{"compound": "Si0.5Ge0.5(100)-(2×1), with one H on each dimer atom", "system": "etch step (*GeH)(*Si)2Si(OH) + H2O(g) + H2O(g) → (*Si)2Si(OH)2 + *GeH2 + H2O(g) (H2O breaking the Si-Ge dimer bond, with a second H2O as the proton's relay), at the Si that starts bonded to O at 1.66, Si at 2.35, Si at 2.36 and Ge at 2.47 Å, whose 2.47 Å bond breaks, 1.22 nm² cell", "method": "r2SCAN+rVV10", "remark": "its k-points omit Γ, so the gap may be too wide; one random arrangement of the alloy", "calculated gap of the thin slab with its surface states (before the step) [eV]": 1.62, "calculated gap of the thin slab with its surface states (after the step, with any gaseous product gone) [eV]": 1.72}
{"compound": "monoclinic ZrO2", "space_group": "P21/c", "system": "Nb-for-Zr substitution (Nb_Zr), spin magnetic moments of 0 and 1 μB in charge states +1 and 0, respectively", "method": "HISS", "remark": "such values missed their lab check", "vertical emission energy if radiative (electron capture at charge +1) [eV]": 0.94, "vertical photoionization energy (electron release from charge 0) [eV]": 2.95}
{"compound": "cubic Sc2O3", "system": "vacancy on the O sublattice (V_O), spin magnetic moments of 1 and 0 μB in charge states +1 and 0, respectively", "method": "HISS", "remark": "such values missed their lab check", "vertical emission energy if radiative (electron capture at charge +1) [eV]": 0.88, "vertical photoionization energy (electron release from charge 0) [eV]": 2.73, "vertical emission energy if radiative (hole capture at charge 0) [eV]": 3.92, "vertical photoionization energy (hole release from charge +1) [eV]": 5.78}
{"compound": "adsorbate-free wurtzite-structure ZnO(10-10)", "system": "ordered monolayer of the amine C10H6F17N (R-NH2 → RNH2*, R = 1H,1H,2H,2H-perfluorodecyl), coverage 2.39 molecules nm⁻², 2 per surface cell", "method": "BEEF-vdW on rev-vdW-DF2 geometries", "remark": "this kind of calculation missed its lab check; such changes were mostly too negative", "change in work function on coating (the step in the vacuum level, with no band bending) [eV]": -1.13}
{"compound": "amorphous InGaZnO4 with 6.9 OH per nm²", "system": "band of the skeletal bend at Ga bonded to five O (mixed with the bend of OH bonded to Ga and In; Ga-O stretch of O bonded to two Ga and Zn; one mode per cell) at the reacting site after the step O-GaMe2* + H2O → O-GaMe(OH)* + CH4 (earlier: GaMe3 binds at O-H and loses Me as CH4), 1.2 nm² cell", "method": "GGA-PBEsol", "remark": "not checked against measurements; one small patch, and a learned potential made the glass; the product may have lower forms; rough, from few k-points", "infrared intensity (per cell, summed over both in-plane directions) [km/mol]": 56}
{"compound": "Zr(cyclo[CCHCHCHCH])(CH3)2Cp adsorbed on Al-terminated D023-ZrAl3(110)", "method": "rev-vdW-DF2", "remark": "this method missed its lab check", "formation energy (against Zr(s), CH4(g) and H2(g)) [eV]": 10.04}
{"compound": "Ir", "space_group": "Fm-3m", "system": "F adatom on the (111) surface, F adsorbed mid-terrace on unreconstructed vicinal (332), coordinated to 2 terrace Ir, close-packed B-type steps (triangular microfacet), terrace width 12.5 Å, one F per 8.1 Å of step", "method": "GGA-PBEsol", "height above the unrelaxed terrace (the lower of its 2 distinct values) [Å]": 1.66, "height above the unrelaxed terrace (the higher of its 2 distinct values) [Å]": 1.68, "shortest F-Ir distance (the lower of its 2 distinct values) [Å]": 2.19, "shortest F-Ir distance (the higher of its 2 distinct values) [Å]": 2.20}
{"compound": "a-InGaZnO (In:Ga:Zn = 3:1:2)", "system": "Zn atom (bonded to 5 O; 3.92 Å from the defect) at an O vacancy (charge +2; the missing O was bonded to 2 In and 1 Zn; nearest metals Zn at 2.2 Å, In at 2.6 Å, In at 2.6 Å, Zn at 2.9 Å and In at 3.1 Å)", "method": "r²SCAN", "remark": "such values missed their lab check; a learned potential made the glass", "quadrupole coupling C_Q of ⁶⁷Zn [MHz]": 16.2, "field-gradient asymmetry η": 0.63}
{"compound": "2H-phase MoS2 (P63/mmc) with 6.25% substitution of Cl for S (dopant density 2.3×10²¹ cm⁻³)", "system": "layered bulk, q = 0 dopants in a periodic supercell, cell fixed at the host r2SCAN+rVV10 lattice, dopant site 3m, spin-orbit coupling not included", "method": "HSE06 on r2SCAN+rVV10 geometries", "remark": "not checked against measurements; another form is close in energy, and other methods may prefer it", "energy of the conduction valley at K relative to the band edge (undoped host) [eV]": 0.002}
{"compound": "2H-MoTe2", "space_group": "P63/mmc", "system": "interstitial Au (Au_i)", "method": "r2SCAN+rVV10", "remark": "the spin is unsure; a lower state may be missing", "unpaired electrons (charge +1)": 0.0, "unpaired electrons (charge 0)": 1, "unpaired electrons (charge -1)": 0.0, "local moment on the Au atom (charge 0, in its PAW sphere) [μB]": 0.09}
{"compound": "H adatom on Ru(10-10)", "method": "GGA-PBEsol", "remark": "not checked against measurements", "adsorption energy from the free atom (negative if bound) [eV]": -3.040}
{"compound": "amorphous gallium-zinc oxide (1:1 Ga:Zn)", "system": "O atom (bonded to 1 Ga and 2 Zn; 1.77 Å from the defect) at interstitial H (charge +1; as a hydroxyl; nearest metals Zn at 2.3 Å, Zn at 2.3 Å, Ga at 2.4 Å, Zn at 2.5 Å and Ga at 3.0 Å)", "method": "r²SCAN", "remark": "such values missed their lab check; a learned potential made the glass", "quadrupole coupling C_Q of ¹⁷O [MHz]": 5.24, "field-gradient asymmetry η": 0.12}